The band of the antisymmetric C-H stretch of CH3 bonded to Si (6 modes per cell) at the reacting site after the step O-H* + SiMe3(NMe2) → O-SiMe3* + HNMe2 on (0001) surface of α-quartz SiO2 bearing 9.7 geminal silanols per nm² (lateral cell size 1.4 nm²) was studied in PBEsol (remark: not checked against measurements; the product may have lower forms), where its IR intensity per cell with the field normal to the surface equals 6.1 km/mol.